Crystal, Symmetry, Case, Functional, Result
AlY3C3, "Pmma, no. 51", conduction-band electrons, HSE06 + SOC, Seebeck coefficient at 300 K (doping 1e+20 per cm³) 0 μV/K; Seebeck coefficient at 300 K (doping 1e+21 per cm³) 0 μV/K
Ge7Si25, "P1, no. 1", conduction-band electrons, HSE06 + SOC, Seebeck coefficient at 300 K (doping 1e+21 per cm³) -36 μV/K